First-principles data

| crystal | symmetry | case | method | remark | result |
|---|---|---|---|---|---|
| Y2Al3In3N8 | R-3m | - | PBEsol | doubtful: the cell and its end members may not have kept one structure | E_mix (ref. YIn3N4 and YAl3N4, both R-3m) 71.04 meV per atom |
| Ga2AlAs2Sb | Imm2 | neutral Ga vacancy (next to 4 As), 30-atom cell | HSE06 | - | theoretical width of the largest electronic gap close to EF 1.020 eV; theoretical electronic gap between occupied and empty levels 0.000 eV |